DFT results

ScY3S4 (Cmmm, No. 65) by r²SCAN -> imaginary part of the dielectric constant due to interband transitions at 3 eV 1.2, imaginary part of the dielectric constant due to interband transitions at 5 eV 3.5
AgZnGa (I4mm) by r²SCAN -> imaginary part of the dielectric constant due to interband transitions at 3 eV 15, imaginary part of the dielectric constant due to interband transitions at 5 eV 2.5
Y2Mo2Si2C (C2/m) by r²SCAN -> imaginary part of the dielectric constant due to interband transitions at 3 eV 13, imaginary part of the dielectric constant due to interband transitions at 5 eV 9.8
PdNiLaP2 (P4/nmm, No. 129) by r²SCAN -> imaginary part of the dielectric constant due to interband transitions at 0.5 eV 51, imaginary part of the dielectric constant due to interband transitions at 0.75 eV 36, imaginary part of the dielectric constant due to interband transitions at 1 eV 35, imaginary part of the dielectric constant due to interband transitions at 1.25 eV 21, imaginary part of the dielectric constant due to interband transitions at 1.5 eV 14, imaginary part of the dielectric constant due to interband transitions at 2 eV 16